Compound; Symmetry; Theory; Remark; Result
SnIn4Se7; No. 164; rev-vdW-DF2; doubtful; "mass density 6.055 g/cc; lattice constant c 21.97 Å"
LiNi2; No. 74; r2SCAN; -; "mass density 6.476 g/cc; mean nearest-neighbour distance 2.302 Å; unit-cell parameter a 3.956 Å; cell parameter along the b axis 4.751 Å; lattice constant c 6.783 Å; ⟨d⟩ from the Li site to its 12 NNs 2.519 Å"